| crystal | space group | case | method | result | observed |
|---|---|---|---|---|---|
| scheelite-type AgTcO4 | - | - | DFT-r2SCAN | theoretical density 5.52 g/cm3; signed distance to the hull of all other phases (positive above) -154 meV atom⁻¹; cohesive energy 4.64 eV per atom | - |
| tetragonal EuGd2Se4 | I-42d, #122 | - | DFT-r2SCAN | theoretical density 7.44 g/cm3; signed distance to the hull of all other phases (positive above) 23 meV atom⁻¹; cohesive energy 5.09 eV per atom | - |
| orthorhombic Ag2CdGeS4 | Pna21, #33 | - | DFT-r2SCAN | theoretical density 4.76 g/cm3; signed distance to the hull of all other phases (positive above) -14 meV atom⁻¹; cohesive energy 3.26 eV per atom | density 4.827 g/cm³ (orthorhombic, Pna2_1, X-ray density) |
| tetragonal KGa3 | I-4m2, #119 | - | r2SCAN+rVV10 | theoretical density 4.40 g/cm3; signed distance to the hull of all other phases (positive above) -10 meV atom⁻¹; cohesive energy 2.73 eV per atom | - |
| orthorhombic SiS | Pnma, #62 | no spin | r2SCAN+D4 | theoretical density 2.63 g/cm3; N(E_F) 0.029 per eV per atom | SiS (phase not stated): density 1.853 g/cm³ (288 K) |
| Rb2GeBr2F4 | I4/mmm | - | optB86b-vdW | theoretical density 4.06 g/cm3; signed distance to the hull of all other phases (positive above) 48 meV atom⁻¹ | - |
| In2F3 | C2/m | - | DFT-r2SCAN | theoretical density 5.29 g/cm3; signed distance to the hull of all other phases (positive above) 1 meV atom⁻¹; cohesive energy 3.73 eV per atom | - |
| trigonal ScHfSbO6 | P312, #149 | - | DFT-r2SCAN | theoretical density 6.72 g/cm3; signed distance to the hull of all other phases (positive above) 120 meV atom⁻¹; cohesive energy 6.18 eV per atom | - |